Computed values

Q: What does PBEsol give for the (001) surface of aurostibite (gold diantimonide) (slab thickness = 10.0 Å)?
A: The mean distance to the nearest neighbour is 2.708 Å, the distance between the film's outermost nuclei is 8.072 Å and the shortest distance between two atoms is 2.689 Å.

Q: What does HSE06 give for the (10-10) surface of alpha-NaS in P-62m (11.1 Å film)?
A: The computed smallest direct gap is 2.252 eV.

Task: estimate the PBE result for GaInO3 (0001) in R-3 (slab thickness = 9.5 Å).
Answer: ionization potential 6.26 eV

Task: estimate the PBE result for GaAlAsBi in R3m (remark: without LO-TO splitting).
Answer: highest zone-center phonon 333 cm-1

Task: estimate the rev-vdW-DF2 result for LaBa2SbO6 (010) in C2/m (slab thickness = 6.1 Å) (remark: doubtful: it includes the strain energy of another functional's geometry).
Answer: surface energy 1.34 J/m2

Task: estimate the PBE+D3(BJ) result for Te(I) (site 1 of 2) in Sb2SSeI2 in P21/m (x_Te = 12.5%).
Answer: computed widest gap near the Fermi level 0.826 eV and computed gap between filled and empty levels 0.031 eV

Task: estimate the PBEsol result for SnSiO4 (100) in Pmn21 (slab thickness = 4.4 Å).
Answer: ionization potential 6.88 eV

Q: What does PBEsol give for AlGa3In2As5P in Cm?
A: The mean distance from P to its 4 nearest neighbours is 2.411 Å and the mean distance from As to its 4 nearest neighbours is 2.518 Å.

Task: estimate the PBE result for the (100) surface of GaAl2As3 in I-4m2 (6.0 Å film).
Answer: ionization potential 5.22 eV

Task: estimate the PET-OMAD-S+D3(BJ) (machine-learned potential) result for a two-dimensional (2D) nanosheet of Cd2AsI in P3m1 (3 layers thick).
Answer: cleavage energy 0.39 J/m2

Task: estimate the PBE+D2 result for SiSbAsO7 in P63 (remark: doubtful: it includes the strain energy of another functional's geometry).
Answer: energy of mixing from SiSb2O7 and SiAs2O7 in the P63/m structure 12.50 meV/atom

Q: What does MACE-MPA-0 (machine-learned potential) give for SnMn3 (0001) in P63/mmc (slab thickness = 6.4 Å)?
A: The surface energy is 1.22 J/m2.

Q: What does PBE give for v(Mg)^{0} (site 1 of 2) in SnPb3Mg2S6 in P3m1 (cell size N_atoms = 36)?
A: The mean outward shift of the defect site's first shell of neighbours is 0.215 Å and the largest shift of a host atom is 0.364 Å.

Task: estimate the MACE-MPA-0+D3(BJ) (machine-learned potential) result for the (010) surface of alumotantite (aluminum orthotantalate) (slab thickness = 11.4 Å).
Answer: surface energy 1.42 J/m2

Task: estimate the optB86b-vdW result for MoWTe4 in Pmn21.
Answer: density of states within about 0.4 eV of the Fermi level 0.333 states/eV per atom

Q: What does LDA give for molybdenum monoarsenide (MoAs) in P63/mmc?
A: The density of states within about 0.4 eV of the Fermi level is 0.505 states/eV per atom.